Simulation summary

(1 1 0) CrMnTiV surface in No. 216, 4.1 Å thick by PBEsol => work function 4.5 eV